Computed values

We ran transition-state theory with Eckart tunneling on r2SCAN-D4//ωB97X-D3(BJ) on the gas-phase reaction Mo(MeCp)(CO)(NO) + cyclo[NHSiH2NHSiH2] → MoH(cyclo[NSiH2NHSiH2])(MeCp)(CO)(NO) (second reactant: a molecular model of a silazane ring of two Si; surface modeled: silicon nitride) (remark: not checked against measurements; a structure keeps a stray imaginary mode; overstated, as the saddle lies below the reactants; the pair may be trapped as a complex) and found that its log10(k$_∞$/cm³ molecule⁻¹ s⁻¹) at 100 °C is -10.0, its log10(k$_∞$/cm³ molecule⁻¹ s⁻¹) at 200 °C is -11.0, its log10(k$_∞$/cm³ molecule⁻¹ s⁻¹) at 300 °C is -11.7 and its log10(k$_∞$/cm³ molecule⁻¹ s⁻¹) at 400 °C is -12.2.

When an As dangling bond backed by one As atom, one Ga atom and one In atom near the Al$_2$O$_3$ interface with the As-terminated (001) face of In$_{0.5}$Ga$_{0.5}$As (1.3 Å into the In0.5Ga0.5As from interface 2, the lower As-terminated (001) face of In0.5Ga0.5As against Al2O3, Fermi level at the VBM of In0.5Ga0.5As, against H2 molecules) is calculated with HSE06 (remark: one site in one model; the defect moves or rebonds away from this site; not checked against measurements), the formation energy of the charge state +1 defect from the hydrogen-passivated site is 0.70 eV.

We ran r2SCAN on an O atom (bonded to 1 Ga and 2 Zn; 3.39 Å from the defect) at an O vacancy holding two H (charge 0; as two H on metals; the missing O was bonded to 3 Ga; nearest metals Ga at 1.6 Å, Ga at 2.1 Å, Ga at 2.8 Å, Ga at 2.9 Å and Zn at 3.3 Å) in amorphous InGaZnO4 (cooled at 3 K/ps) (remark: such values missed their lab check; a learned potential made the glass; includes a lasting rearrangement of the glass) and found that its ¹⁷O C_Q is -4.41 MHz and its asymmetry η$_Q$ of the quadrupole coupling tensor is 0.76.

When the aqueous cleavage of the Si-N bond of SiF3-NHSiH3 (a cluster model of silicon nitride) by water (helped by ethylenediamine) (3 further explicit waters, etchant at 1 mol/L, an alternative to the lowest path found, associative path) is calculated with ωB97M-V/SMD//B3LYP-D4 (remark: this method missed its lab check; rough, as a constrained structure stands in for a saddle; ωB97M-V's Si-N barriers are far below those from measured etch rates), the Gibbs energy of activation at 25 °C taken as the largest increase from the reactants or any preceding minimum is 64.1 kJ mol⁻¹.

When Ge–Si oxidation by H$_2$O$_2$(aq) in SiGe modeled as the Ge(OH)$_3$-SiH$_3$ cluster (3 further explicit waters, etchant at 1 mol/L, multistep oxidation) is calculated with r2SCAN-D4/SMD//B3LYP-D4 (remark: this method missed its lab check; the change with temperature is unreliable; ωB97M-V's barriers for Ge and SiGe are far above those from measured etch rates), the log10(k$_{Eyring}$/s⁻¹) per bond at 80 °C with 1 mol/L etchant is 2.3.

When an O atom (bonded to 2 In and 1 Zn at 2.06 to 2.09 Å) in amorphous indium gallium zinc oxide with an atomic ratio of In:Ga:Zn = 3:2:1 (defect-free, quenched sample 1) is calculated with r2SCAN with semicore states (remark: such values missed their lab check; a learned potential made the glass), the ¹⁷O C_Q is 3.17 MHz.

We ran PBE0-D4//rev-vdW-DF2 on solid Mo(C5H4tBu)2H2 (molecular crystal, space group P-1, 2 formula units per primitive cell) (remark: the same calculation in rev-vdW-DF2 missed its lab check on differences between like compounds) and found that its sublimation energy excluding zero-point and thermal contributions is 103.5 kJ mol⁻¹, its enthalpy of sublimation at 298 K, estimated as the static sublimation energy minus 2RT is 98.6 kJ mol⁻¹ and its D4 vdW part of the vibrationless sublimation energy is 117.8 kJ mol⁻¹.

We ran HSE06 on a N–vacancy defect pair (NO–VO) in argutite (germanium(IV) oxide) (charge +2, spin 1/2, about C2v symmetry, nucleus: O with 3 Ge at 1.87 to 1.93 Å, 2.77 Å from the atom with the most spin, mean of 4 alike) and found that its isotropic hyperfine interaction with the oxygen-17 nucleus is -0.66 MHz, its ¹⁷O axial hyperfine parameter b with A∥ = a + 2b is -1.74 MHz, its ¹⁷O quadrupole coupling constant is 7.62 MHz, its asymmetry of the EFG tensor is 0.04, its spin density integrated over the atom's Voronoi cell is 0.007 electrons and its site-projected net spin of p character (PAW sphere) is 0.006 electrons.

When the second intermediate in the aqueous cleavage of the Si-C bond of SiF3-CH3 (a cluster model of a low-k organosilicate) by F⁻ with NH4⁺ (3 further explicit waters, etchant at 1 mol/L, its parts already together, associative path; at this point: adduct) is calculated with ωB97M-V/SMD//B3LYP-D4, the Wiberg bond index of the Si–C bond to the leaving group is 0.73, the IAO atomic charge at the Si centre is 1.89 e, the IAO partial charge of the leaving carbon atom is -0.92 e and the Wiberg bond order (WBO) of the new silicon–oxygen bond is 0.31.

When the reaction Ti(N(CH3)2)2(NH2)* → Ti(HN(CH3)2)(N(CH3)2)(NH)* on N/Ti-terminated TiN(100) is calculated with harmonic transition-state theory on optB88-vdW//rev-vdW-DF2 (remark: the same calculation in rev-vdW-DF2 missed its lab check on barriers), the 200 °C forward rate constant, log10(k/s⁻¹) is -1.7, the 300 °C forward rate constant, log10(k/s⁻¹) is 0.9, the 400 °C forward rate constant, log10(k/s⁻¹) is 2.7 and the log10 k$_r$ (s⁻¹) for the reverse reaction at 300 °C is 7.4.

When a free pair of neutral zinc and gold atoms (lowest electronic state found, classical scattering by the repulsive part of the potential, by centre-of-mass energy) is calculated with scalar-relativistic LDA (remark: not checked against measurements), the diffusion cross section at 100 eV is 4.61 Å², the diffusion cross section at 300 eV is 2.98 Å², the diffusion cross section at 1000 eV is 1.68 Å² and the diffusion cross section at 3000 eV is 0.945 Å².

When amorphous solid Co$_{20}$Si$_{80}$ (melt-quenched) is calculated with PBEsol (remark: not fully relaxed; a learned potential made the glass), the typical nearest-neighbor distance r$_{NN}$ among Co atoms is 2.65 Å, the Co-to-closest-Si separation (typ.) is 2.23 Å and the typical nearest-neighbor distance r$_{NN}$ among Si atoms is 2.38 Å.

We ran r2SCAN+rVV10 on an antipolar o-Hf$_{0.5}$Zr$_{0.5}$O$_2$ (201) film (Pbca, freestanding, 5 cation layers thick) (indexed on a 10.0 × 5.2 × 5.1 Å cell, Hf and Zr in alternate planes, bare) (remark: not checked against measurements; it may have no barrier to the lower form; only metastable) and found that its mean cation–O bond length for 2-coordinate O on the higher-vacuum-level side is 2.00 Å, its Bader charge averaged over O atoms bound to 2 cations on the face of higher vacuum level is -1.26 e, its mean cation–O bond length for 3-coordinate O on the higher-vacuum-level side is 2.12 Å and its Bader charge averaged over O atoms bound to 3 cations on the face of higher vacuum level is -1.30 e.

We ran r2SCAN molecular dynamics on one impact of a neutral 25 eV H atom on bare Cu(111) (incident along the normal, on a line that passes 0.71 Å from Cu at the top and 1.90 Å from Cu at the top, slab at 0 K, depths below the host's highest atom, negative above it) (remark: the total energy wasn't well conserved; one trajectory, not a mean; leaves out the loss to the electrons, which may be larger) and found that its projectile kinetic energy at 5.7 fs is 25.51 eV, its projectile kinetic energy at 6.6 fs is 25.07 eV, its projectile kinetic energy at 12 fs is 25.34 eV, its projectile kinetic energy at 16.8 fs is 18.55 eV, its projectile kinetic energy at 21.7 fs is 18.97 eV and its projectile kinetic energy at 23.5 fs is 13.45 eV.

We ran B3LYP-D4/C-PCM on the first transition state in the aqueous cleavage of the Ta-N bond of TaO(OH)2-NHTaO(OH)2 (a cluster model of the oxidised surface of a nitride of Ta) by HF (3 further explicit waters, etchant at 1 mol/L, a path on which the metal first binds the new group; at this point: Ta-F forms and H transfer) and found that its Ta-N bond distance (bond to the leaving group) is 2.026 Å, its imaginary frequency (absolute value) is 141 cm⁻¹, its incipient Ta–F bond length is 2.762 Å and its angle between the incoming and leaving groups at the reaction center is 77 °.

We ran CCSD(T)//ωB97X-D3(BJ) on the reaction BiI$_2$(g) + e⁻ → BiI(g) + I⁻(g) (remark: not checked against measurements) and found that its thermodynamic threshold energy at 0 K is -1.37 eV.

When the etch step (*NH)SiF3 + H2O(g) → *NH2 + SiF3(OH)(g) (H2O breaking the last Si-N back bond) on SiO$_2$(101) surface in the α-cristobalite phase with a silanol number of 4.9 OH/nm² (single silanols) (1.63 nm² cell) is calculated with HSE06-D3(BJ)//r2SCAN+rVV10 (remark: r2SCAN+rVV10 missed its lab check on barriers), the ΔE‡ relative to the adsorbed reactants is 1.41 eV, the transition-state energy relative to the separated reactants is 0.63 eV and the reverse barrier from the adsorbed products is 1.71 eV.

We ran harmonic transition-state theory on rev-vdW-DF2 on the reaction BC* → B* + C* on Al/Ni-terminated NiAl(110) (remark: this method missed its lab check on barriers; the saddle has no imaginary mode on a rigid slab) and found that its 200 °C forward rate constant, log10(k/s⁻¹) is -0.2, its 300 °C forward rate constant, log10(k/s⁻¹) is 2.1, its 400 °C forward rate constant, log10(k/s⁻¹) is 3.7 and its log10(k$_{rev}$/s⁻¹) at 300 °C, per site at unit coverages is 2.2.

We ran r2SCAN on Mn solute atom at an Nb lattice site, coherent TB on (112), in columbium (Nb) (Im-3m) (after sliding sideways from the ideal structure) (remark: not checked against measurements; the reference site may not be converged) and found that its E$_{seg}$ at the site nearest the fault plane, negative for binding is -0.082 eV.

We ran scalar-relativistic r2SCAN on a free pair of neutral lithium and silver atoms (lowest electronic state found, classical scattering by the repulsive part of the potential, Li striking Ag at rest, by laboratory energy) (remark: not checked against measurements) and found that its nuclear stopping cross-section ε$_n$ at an incident energy of 106 eV is 24.4 eV Å², its nuclear stopping cross-section ε$_n$ at an incident energy of 319 eV is 38.1 eV Å², its nuclear stopping cross-section ε$_n$ at an incident energy of 1064 eV is 55.1 eV Å² and its nuclear stopping cross-section ε$_n$ at an incident energy of 3193 eV is 66.2 eV Å².

We ran RPBE//r2SCAN+rVV10 on the etch step (*Si)2(*SiF)Si• + CHF3(g) → (*Si)2(*SiF)SiF + CHF2(g) (the dangling bond taking F from CHF3) on silicon (100)-(2×1) with a single fluorine on each dimer atom (1.18 nm² cell) (remark: r2SCAN+rVV10 missed its lab check on barriers; its electronic state is in doubt; semilocal DFT tends to lower or remove radicals' barriers) and found that its intrinsic barrier from the adsorbed state is 0.94 eV, its transition-state energy relative to the separated reactants is 1.12 eV, its reverse barrier from the adsorbed products is 1.13 eV and its maximum energy climb along the path through desorption, from any state to a later one is 1.12 eV.

When an O atom (bonded to 4 In; 3.88 Å from the defect) at an O vacancy (charge 0; the missing O was bonded to 3 In and 1 Zn; nearest metals Zn at 1.7 Å, In at 2.1 Å, In at 2.1 Å, In at 2.6 Å and In at 3.5 Å) in amorphous indium gallium zinc oxide with an atomic ratio of In:Ga:Zn = 2:1:1 is calculated with LAK on r2SCAN geometries (remark: such values missed their lab check; a learned potential made the glass), the ¹⁷O C_Q is 1.98 MHz.

We ran transition-state theory with Eckart tunneling on PBE0-D3(BJ)//ωB97X-D3(BJ) on the gas-phase protolysis Rh(MeCp)(chd) + HCl → Rh(chd)Cl + MeCpH (MeCpH: 1-methylcyclopentadiene, chd: 1,3-cyclohexadiene) (remark: the same calculation in ωB97M-V missed its lab check on rates) and found that its log10(k$_∞$/cm³ molecule⁻¹ s⁻¹) at 100 °C is -25.0, its log10(k$_∞$/cm³ molecule⁻¹ s⁻¹) at 200 °C is -22.6, its log10(k$_∞$/cm³ molecule⁻¹ s⁻¹) at 300 °C is -21.0 and its log10(k$_∞$/cm³ molecule⁻¹ s⁻¹) at 400 °C is -19.9.

When a C atom (in C2H5; bonded to 2 H and C, and to 3 Co of the surface) of reacted AlEt3 (split into C4H10Al (on Co) and C2H5 (on Co)) on clean Co(0001) (coverage 1.19 per nm²) is calculated with RPBE ΔSCF on r2SCAN+rVV10 geometries (remark: its lab check passed, but had no case like this; other products may be lower), the C 1s binding energy (referenced to the Fermi level, calibrated to one measured line) is 284.22 eV.